Simulation summary

According to HSE06, O-vacancy defect near the interface between GeO2 and Ge(001) (4.8 Å into the amorphous GeO2 from interface 1, at a site bonded to 2 Ge) (remark: one site in one model; one charge is only metastable; not converged with the cell's size; this method missed its lab check) has a vertical charge transition level above the Ge VBM (charge +2 → +1) of 0.58 eV, an E(q = +1, geometry of q = +2) − E(q = +1, relaxed geometry) of 1.92 eV and a total mass-weighted displacement, +2/+1 of 5.7 amu^½ Å.

At the HSE06 on r2SCAN geometries level, a Ga atom (bonded to 5 O at 1.86 to 2.15 Å) in amorphous GaZnO_x (Ga/Zn = 5/1) (defect-free, quenched sample 3) (remark: such values missed their lab check; a learned potential made the glass) shows a ⁷¹Ga quadrupole coupling constant (C_Q) of -14.6 MHz.

According to TASK, a Ga-site vacancy with H added, near the interface of Al2SiO5 on GaN(0001) (3.5 Å into the GaN from interface 1, the Ga face, (0001), of GaN against Al2SiO5) (remark: one site in one model; the defect moves or rebonds away from this site; includes a wider rearrangement of the stack; an unsure charge correction; the same calculation in HSE06 missed its lab check) has a +4/+3 trap level above the GaN valence band edge of 0.19 eV, a +3/+2 trap level above the GaN valence band edge of 1.19 eV and a +3/-1 trap level above the GaN valence band edge of 0.99 eV.

According to r2SCAN, Si on Al's site next to interstitial H in rhombohedral LaAlO3 (space group R-3c) (charge 0) (remark: such values missed their lab check) has an initial-state O 1s core-level shift (CLS, binding-energy scale) from pristine bulk for one atom in the shell 3.1 Å from the defect center, higher in value of the shell's 2 site classes of 0.35 eV, an initial-state O 1s core-level binding energy shift relative to the pristine crystal for an atom 3.2 Å from the defect center of 0.03 eV, an initial-state O 1s core-level binding energy shift relative to the pristine crystal for an atom 3.3 Å from the defect center of 0.12 eV and an initial-state O 1s core-level binding energy shift relative to the pristine crystal for an atom 3.4 Å from the defect center of -0.42 eV.

At the B3LYP-D4/C-PCM level, the second TS of Si-N bond scission by the OH⁻ ion in aqueous solution (Si(OH)3-NHSiH3 cluster model of silicon nitride) (6 further explicit waters, etchant at 1 mol/L, associative path; at this point: 2 H transfers) shows a Si–N_LG distance (LG: leaving group) of 1.928 Å and an imaginary frequency magnitude of 1039 cm-1.

At the r2SCAN level, an O atom (neighbours Ga at 1.88 Å (which has 4 O), In at 2.09 Å (5 O), In at 2.15 Å (5 O); 2.45 Å from the defect) at an O vacancy holding one H (charge +1; as H on metal; the missing O was bonded to 3 In and 1 Ga; nearest metals Ga at 1.8 Å, In at 2.2 Å, In at 2.3 Å, In at 2.8 Å and Ga at 3.4 Å) in amorphous InGaO_x (In/Ga = 3/1) (remark: not checked against measurements; a learned potential made the glass; without the cell's charged background, about 0.2 eV higher per unit of positive charge; with the core hole its sign may differ) shows an O 1s binding energy shift in the initial-state approximation, relative to the O mean in the pristine film of 0.52 eV and an O 1s binding energy shift in the initial-state approximation, relative to the same atom without the defect of 0.47 eV.

At the PBEsol + Kubo-Greenwood level, randomly placed Ru atoms on Ti sites in TiSi2 (space group Fddd) (11.9 per 100 lattice sites, or 36% of the Ti sites, atoms at rest, averaged over directions) (remark: the true value may be far higher, owing to localization) shows a ρ_0 of 330 uOhm cm and a concentration-normalised residual resistivity of the defects of 28 μΩ cm per % of sites.

According to r2SCAN, diffusion of interstitial antimony in GaP (gallium(III) phosphide) (path: the lowest for long-range travel, charge +1) (remark: a rival form or path lies close; not checked against measurements) has a ΔP_min, lowest principal value of the transition-state elastic dipole tensor less the orientational average of the ground-state one (P > 0 for expansion) of -9.8 eV, a second-largest eigenvalue of the migration dipole tensor P_sad − ⟨P_gs⟩, ground state averaged over its orientations, positive sign for dilation of -2.9 eV and a max. principal value of the migration dipole tensor, transition state minus orientational average of the ground state (> 0 for expansion) of 6.8 eV.